Calculated properties

Formula; Case; Method; Remark; Result
biaxially strained H-covered Si(001)-(2×1), ε = −3.0%; reaction H* + H* → H2(g) (recombinative desorption) with one atom from each of two neighbouring top atoms that aren't dimerised (SiH-H and SiH-H), 2.22 nm² cell; ωB97M-V//r2SCAN+rVV10; "r2SCAN+rVV10 missed its lab check on barriers; a lower path may exist"; "activation energy barrier (Ea) 2.93 eV; Ea,rev (from adsorbed products) 2.73 eV"
α-cristobalite SiO2(101) with 4.9 single silanols per nm²; "reaction O-SiH2(NEt2)* + NH3 → O-SiH2(NH2)* + HNEt2 (co-reactant's ligand exchange; following O-H* + SiH2(NEt2)2 → O-SiH2(NEt2)* + HNEt2; the grafted Si is bonded to one O of the surface), 1.63 nm² cell"; rev-vdW-DF2//r2SCAN+rVV10; "r2SCAN+rVV10 missed its lab check on barriers; a higher saddle may lie on the way; the saddle covers only part of the step"; "forward reaction barrier from the adsorbed state 0.63 eV; energy of the transition state above the separated reactants 0.11 eV; Ea,rev (from adsorbed products) 0.45 eV; effective energy barrier including the desorption step (largest climb from any state to any later state) 0.63 eV"